First-principles data

- In6Bi [R-3, rhombohedral]: r2SCAN electron occupation of the 5s subshell per indium atom 1.3, centroid of the occupied In 5s PDOS (EF = 0) -4.62 eV, electron occupation of the 5p subshell per indium atom 1.7, centroid of the occupied In 5p PDOS (EF = 0) -3.46 eV, electron occupation of the 6s subshell per bismuth atom 1.8, centroid of the occupied Bi 6s PDOS (EF = 0) -10.69 eV
- SrZn2GaAl [Imm2, orthorhombic]: r2SCAN electron occupation of the 3p subshell per aluminum atom 2.8, centroid of the occupied Al 3p PDOS (EF = 0) -2.90 eV
- Li3Sc2AlS6 [C2/m, monoclinic]: r2SCAN electron occupation of the 3d subshell per scandium atom 1.6, electron occupation of the 3p subshell per aluminum atom 1.7, electron occupation of the 3p subshell per sulfur atom 5.0, sulfur 3p band centre (filled states only, valence band top at zero) -2.14 eV
- Zr3NiRh2Zn3 [P-62m]: r2SCAN electron occupation of the 3d subshell per zinc atom 9.9, centroid of the occupied Zn 3d PDOS (EF = 0) -7.25 eV
- Ca2Rh3IrSn4 [P-4m2]: r2SCAN electron occupation of the 5p subshell per tin atom 2.8, centroid of the occupied Sn 5p PDOS (EF = 0) -3.32 eV
- α-cristobalite beryllium fluoride: r2SCAN electron occupation of the 2p subshell per fluorine atom 5.6, fluorine 2p band centre (filled states only, valence band top at zero) -1.73 eV
- TiTaIn2 [P4/mmm]: r2SCAN electron occupation of the 3d subshell per titanium atom 2.9, centroid of the occupied Ti 3d PDOS (EF = 0) -1.28 eV, electron occupation of the 5d subshell per tantalum atom 4.1, centroid of the occupied Ta 5d PDOS (EF = 0) -2.27 eV, electron occupation of the 5s subshell per indium atom 1.0, centroid of the occupied In 5s PDOS (EF = 0) -6.68 eV
- Pr2Br5 [P2_1/m, monoclinic]: r2SCAN+rVV10 electron occupation of the 5d subshell per praseodymium atom 1.9, electron occupation of the 4p subshell per bromine atom 5.3, bromine 4p band centre (filled states only, valence band top at zero) -4.33 eV
- Y8Zn2Ga [C2/m, monoclinic]: r2SCAN electron occupation of the 4p subshell per gallium atom 2.6, centroid of the occupied Ga 4p PDOS (EF = 0) -1.87 eV
- Yb2Pb [P6_3/mmc, hexagonal]: r2SCAN electron occupation of the 6p subshell per lead atom 2.9, centroid of the occupied Pb 6p PDOS (EF = 0) -2.07 eV
- SrMnS2 [P2_1/c, monoclinic]: r2SCAN electron occupation of the 3d subshell per manganese atom 5.4, manganese 3d band centre (filled states only, valence band top at zero) -2.13 eV, electron occupation of the 3p subshell per sulfur atom 5.3, sulfur 3p band centre (filled states only, valence band top at zero) -2.32 eV
- Sr2Zn3AlSn4 [P-4m2, tetragonal]: r2SCAN electron occupation of the 3d subshell per zinc atom 10, centroid of the occupied Zn 3d PDOS (EF = 0) -7.97 eV, electron occupation of the 3p subshell per aluminum atom 2.2, centroid of the occupied Al 3p PDOS (EF = 0) -4.30 eV, electron occupation of the 5s subshell per tin atom 1.6, centroid of the occupied Sn 5s PDOS (EF = 0) -7.76 eV
- K3MnCr2Se6 [C2/m, monoclinic]: r2SCAN electron occupation of the 4p subshell per selenium atom 4.9, centroid of the occupied Se 4p PDOS (EF = 0) -2.78 eV
- TlCeCu2F8 [I422, tetragonal]: r2SCAN+U electron occupation of the 6s subshell per thallium atom 1.9, thallium 6s band centre (filled states only, valence band top at zero) -3.43 eV, electron occupation of the 6p subshell per thallium atom 0.4, thallium 6p band centre (filled states only, valence band top at zero) -5.42 eV, electron occupation of the 5d subshell per cerium atom 1.0, cerium 5d band centre (filled states only, valence band top at zero) -6.02 eV
- Sr2CdSnCl8 [P2/m]: r2SCAN+rVV10 electron occupation of the 4d subshell per cadmium atom 10, cadmium 4d band centre (filled states only, valence band top at zero) -7.53 eV, electron occupation of the 5s subshell per tin atom 2.0, tin 5s band centre (filled states only, valence band top at zero) -4.37 eV, electron occupation of the 5p subshell per tin atom 1.3, electron occupation of the 3p subshell per chlorine atom 5.7
- lead(II) arsenate [P2_1/c, monoclinic]: r2SCAN electron occupation of the 6s subshell per lead atom 1.9, lead 6s band centre (filled states only, valence band top at zero) -5.07 eV, electron occupation of the 6p subshell per lead atom 0.9, lead 6p band centre (filled states only, valence band top at zero) -3.08 eV, electron occupation of the 4s subshell per arsenic atom 0.5, arsenic 4s band centre (filled states only, valence band top at zero) -8.36 eV
- Y3CoSn3 [C2/m, monoclinic]: r2SCAN electron occupation of the 5p subshell per tin atom 3.0, centroid of the occupied Sn 5p PDOS (EF = 0) -2.51 eV
- PbTa3S6 [P6_3/mcm, hexagonal]: r2SCAN electron occupation of the 6s subshell per lead atom 1.9, centroid of the occupied Pb 6s PDOS (EF = 0) -8.03 eV, electron occupation of the 6p subshell per lead atom 1.4, electron occupation of the 5d subshell per tantalum atom 3.9, electron occupation of the 3p subshell per sulfur atom 4.5, centroid of the occupied S 3p PDOS (EF = 0) -3.93 eV
- Ru3Al2Sn [P4/mmm, tetragonal]: r2SCAN electron occupation of the 5p subshell per tin atom 2.4, centroid of the occupied Sn 5p PDOS (EF = 0) -4.54 eV
- BaPt4Ga2 [P42/mnm]: r2SCAN electron occupation of the 5p subshell per barium atom 5.9, centroid of the occupied Ba 5p PDOS (EF = 0) -13.20 eV, electron occupation of the 5d subshell per platinum atom 9.1, centroid of the occupied Pt 5d PDOS (EF = 0) -3.18 eV, electron occupation of the 4s subshell per gallium atom 1.3, centroid of the occupied Ga 4s PDOS (EF = 0) -6.90 eV
- hohmannite (Fe2O(SO4)2·8H2O): r2SCAN+U+rVV10 electron occupation of the 3d subshell per iron atom 5.6, iron 3d band centre (filled states only, valence band top at zero) -5.29 eV, electron occupation of the 1s subshell per hydrogen atom 0.4, hydrogen 1s band centre (filled states only, valence band top at zero) -6.68 eV, electron occupation of the 3p subshell per sulfur atom 1.2, sulfur 3p band centre (filled states only, valence band top at zero) -6.08 eV
- SrLaCuSi3 [Fmmm, orthorhombic]: r2SCAN electron occupation of the 3p subshell per silicon atom 3.2, centroid of the occupied Si 3p PDOS (EF = 0) -3.06 eV
- aluminum metaphosphate [P-3c1, trigonal]: r2SCAN electron occupation of the 3p subshell per aluminum atom 0.8, aluminum 3p band centre (filled states only, valence band top at zero) -5.58 eV, electron occupation of the 3p subshell per phosphorus atom 1.1, phosphorus 3p band centre (filled states only, valence band top at zero) -6.08 eV, electron occupation of the 2p subshell per oxygen atom 5.0, oxygen 2p band centre (filled states only, valence band top at zero) -3.22 eV
- Sc3Au2Ga3 [P-62m, hexagonal]: r2SCAN electron occupation of the 4p subshell per gallium atom 2.4, centroid of the occupied Ga 4p PDOS (EF = 0) -2.79 eV